Simulation summary

crystal & space group & method & mean Co-site bond distance (CN = 6) [Å] \\
\hline
CoTe$_{5}$ & P2/m, #10 & DFT (PBEsol) & 2.658 \\